Simulation summary

LiCuGa₂Se₄ (space group I-42m, #121), uniaxial [100] strain of +1% / PET-OMAD-S (machine-learned potential) / strain-induced change in total energy: 0.284 meV/atom / σ_uniaxial (tensile > 0): 0.413 GPa
InAlP₂ (space group P-4m2, #115), (110) biaxial strain, ε = +1.5% / DFT-LDA / strain-induced change in total energy: 3.176 meV/atom / mean in-plane normal stress in the tension-positive convention: 1.586 GPa
Cu₂CdGeSeTe₃ (space group Cm, #8), (001) biaxial strain, ε = +1.5% / r2SCAN meta-GGA / strain-induced change in total energy: 2.339 meV/atom / mean in-plane normal stress in the tension-positive convention: 0.902 GPa
Rb₂MgGeTe₄ (space group I-42m, #121), (100) biaxial strain, ε = -0.8% / DFT (PBEsol) / strain-induced change in total energy: 0.581 meV/atom / mean in-plane normal stress in the tension-positive convention: -0.347 GPa